Calculations on hexagonal Pd2Ge (space group P-62m) with DFT (PBEsol) yield an energy of formation of -0.58 eV/atom.

Calculations on cubic Al32B (space group Pm-3m, no. 221) (nonmagnetic calculation) with r2SCAN meta-GGA yield an energy of formation of 0.04 eV/atom.

Calculations on orthorhombic FeLa2C (space group Immm, no. 71) with r2SCAN meta-GGA yield an energy of formation of -0.16 eV/atom.

Calculations on monoclinic Mn7Si3O14 (space group P21, no. 4) with r²SCAN+U yield an energy of formation of -2.42 eV/atom.